At the spin-polarised G₀W₀@r²SCAN+U level, V2TiO4 in Imma (start: r²SCAN+U) shows an energy of the lowest unoccupied d state above the CBM (G0W0 from r2SCAN+U) of 0.00 eV.

At the r²SCAN+rVV10 level, BaP3 in C2/m shows a calculated energy band gap of 0.76 eV.

At the r²SCAN+U level, MnN2O6 in Pa-3 shows a maximum magnetic moment on an individual atom of 4.33 μB, a J_s of 0.00 T and an energetic preference for ferromagnetism over the lowest-lying alternative ordering of -1 meV per magnetic atom.

At the r2SCAN meta-GGA level, ordered Sr0.2Ca0.8O in C2/m shows an atomic volume of 14.5 Å3/atom.

According to r²SCAN+U+V (U and V by linear response), CrIn2S4 in Imma (element: Cr) has a maximum local magnetic moment (r2SCAN+U+V) of 3.54 μB.

At the r2SCAN meta-GGA level, Mg4Nb2O9 in P-3c1 shows a density of 4.41 g/cm3, an E_compound − E_competing phases of -15 meV/atom and a crystal binding energy relative to isolated atoms of 6.01 eV per atom.

At the the RPA on formation and cohesion (on r²SCAN's orbitals) level, langasite-type TaGa3Ca3Si2O14 shows an E_coh (RPA) of 5.73 eV per atom and an energy of formation from the elements within the RPA of -2.93 eV per atom.

According to r2SCAN meta-GGA, TaYN2 in Pnma has a bulk modulus B of 231 GPa.